r²SCAN predicts that Co on N's site in W2N (I41/amd) has a Co Bader charge of -0.92 e, a magnetic moment on the Co atom of 0 μ_B, a defect relaxation volume of 10.8 Å^3, a minimum Co-W distance of 2.16 angstrom and a minimum Co-N distance of 2.80 angstrom.

r²SCAN predicts that an additional cobalt atom in the amorphous Y2Si2O7 matrix (q = +2, cell-to-cell mean) (remark: a learned potential made the glass) has a Bader charge of Co in the initial state of the migration of 1.31 e, a total spin magnetic moment at the initial NEB endpoint of 3 μ_B, a nearest-neighbor distance of Co in the initial state of migration of 1.95 angstrom and a host strain energy at the start of the migration path of 3.03 eV.

r2SCAN on r2SCAN+rVV10 geometries predicts that a Co atom (bonded to 5 C and Co; one of 2 alike) of intact adsorbed dicobalt hexacarbonyl tert-butylacetylene on fluorinated monoclinic HfO2(-111), with 18.3 F per nm² (coverage 0.76 per nm²) (remark: the surface is metastable, as it has a lower form; a bond of the surface opens; less sure, as electrons probably drifted into a level that the hole pulls down) has a Co Bader charge (core-hole state, incl. hole charge) of 0.40 e and a Bader electrons gained by the adsorbate upon core-hole creation (overestimates the charge transfer) of 0.05.

r²SCAN gives an additional cobalt atom in the amorphous Ta3N5 matrix (q = +3, ensemble mean over amorphous models, lowest-energy site in each) (remark: a learned potential made the glass) a q_Bader(Co) of 1.10 e and a net spin magnetization of 0.0 μ_B.

r2SCAN on r2SCAN+rVV10 geometries predicts that a Co atom (in C12H9Co2O6; bonded to 4 C; one of 2 alike) of reacted dicobalt hexacarbonyl tert-butylacetylene (split into C12H9Co2O6 (on Pt) and H (on Pt)) on clean Pt(111) surface (areal coverage of 0.94 per square nanometer) (remark: other products may be lower) has a Q_Bader of Co (ground state) of 0.57 e, a Co Bader charge (core-hole state, incl. hole charge) of 0.41 e and a Bader electrons gained by the adsorbate upon core-hole creation (overestimates the charge transfer) of 0.99.

r²SCAN predicts that an additional cobalt atom in the amorphous Hf2Si2O5N2 matrix (q = +3, ensemble mean over amorphous models, lowest-energy site in each) (remark: a learned potential made the glass; charge or spin leaves the guest in some cells) has a q_Bader(Co) of 1.37 e and a net spin magnetization of 1 μ_B.

r2SCAN on r2SCAN+rVV10 geometries gives a surface Co atom (bonded to 9 Co, and to Ga of the adsorbate; level with the adsorbate-free surface's top heavy atom; one of 3 alike) beside reacted GaCl3 (split into ClGa (on Co) and 2 × Cl (on Co)) on clean Co(0001) surface (areal coverage of 1.19 per square nanometer) (remark: other products may be lower) a Q_Bader of Co (ground state) of -0.11 e, a Co Bader charge (core-hole state, incl. hole charge) of -0.19 e, a Co atomic spin moment (ground state) of 1.70 μ_B and a μ_spin(Co) with the core hole of 0.40 μ_B.